DFT results

NbGeTe4 (space group Cmc21), sheet, 1 layer by rVV10 => E_form -0.09 eV/atom
Cs₃K₃SSe₃Te₂ (space group R3) by SevenNet-0 (machine-learned potential) => E_form -0.97 eV/atom
TaMoN (space group P4/nmm) by MS-B86bl (remark: doubtful: it includes the strain energy of another functional's geometry) => E_form -0.67 eV/atom
Co₅Fe₆Ni (space group P-3m1) by SevenNet-l3i5 (machine-learned potential) => E_form -0.07 eV/atom
CLaSc (space group Pmmn) by r²SCAN => E_form -0.45 eV/atom
In₂IrMg₄Pt (space group P-6m2) by HSE06 (remark: doubtful: it includes the strain energy of another functional's geometry) => E_form -0.52 eV/atom
SbScSe (space group P4/nmm) by PBEsol => E_form -1.13 eV/atom
Zr2CoSi2 (space group C2/m) by MACE-MPA-0 (machine-learned potential) => E_form -0.91 eV/atom
Mg2Cd2S3Te (space group P3m1) by PBEsol => E_form -0.90 eV/atom
GaGeMg₂ (space group P2₁/m) by PBEsol => E_form -0.18 eV/atom
Fr8Hg2As3P (space group Pm) by PET-MAD-S 1.6 (machine-learned potential) => E_form -0.46 eV/atom
InAlSe2 (space group P-1) by PET-MAD-S 1.6 (machine-learned potential) => E_form -0.79 eV/atom
WMoSSe3 (space group P21/m), sheet, 1 layer by LDA (remark: doubtful: it includes the strain energy of another functional's geometry) => E_form -0.72 eV/atom
BiBr₆CsSn (space group P-31c) by PBEsol => E_form -1.15 eV/atom
PPd₄ (space group I4₁/a) by HSE06 (remark: doubtful: it includes the strain energy of another functional's geometry) => E_form -0.56 eV/atom
As₂Au₃Ba₆Sb (space group Immm) by HSE06 => E_form -1.04 eV/atom
Ni3C (space group P6322) by PBEsol => E_form 0.01 eV/atom [measured: Ni3C (R-3c): formation enthalpy = 9.2 kcal/mol (298 K)]
BeLa3LuS7 (space group P63) by PBEsol => E_form -1.93 eV/atom
AgAsGe₂P₂ (space group Cc) by r²SCAN => E_form 0.01 eV/atom
MgTl2Cl4 (space group C2/m) by PET-MAD-S 1.6 (machine-learned potential) => E_form -1.62 eV/atom
AgSSeY (space group R-3m) by PBEsol => E_form -1.27 eV/atom
Sr3Mg3Sn2O (space group P1) by MS-PBEl (remark: doubtful: it includes the strain energy of another functional's geometry) => E_form -0.80 eV/atom
Cl₂HfSTe (space group Cm) by r²SCAN (remark: doubtful: it includes the strain energy of another functional's geometry) => E_form -1.43 eV/atom
Al₁₀CuNi₈Rh (space group I4/mmm) by BEEF-vdW (remark: doubtful: it includes the strain energy of another functional's geometry) => E_form -0.65 eV/atom
Co₂Cu₃Ni (space group P3m1) by MS0 (remark: doubtful: it includes the strain energy of another functional's geometry) => E_form 0.01 eV/atom
τ4-Al₃FeSi₂ (space group Pbcn) by LDA => E_form -0.35 eV/atom
K₂LaN₄Re (space group I-4) by PBEsol => E_form -0.64 eV/atom
Al₂OY₄ (space group I4/mmm) by MACE-MPA-0 (machine-learned potential) => E_form -1.06 eV/atom
MgPd6Ga8 (space group R-3) by r2SCAN+SOC (remark: doubtful: it includes the strain energy of another functional's geometry) => E_form -0.57 eV/atom
B₇GaIn₂N₁₀ (space group P1) by PBEsol (remark: doubtful: it relaxed to a cell whose proportions differ from the given one's by over 8%) => E_form -0.65 eV/atom
As₄In₂Sr₃ (space group C2/m) by PET-OMat-S (machine-learned potential) => E_form -0.81 eV/atom
AcCuTeO6 (space group P312) by r²SCAN => E_form -1.82 eV/atom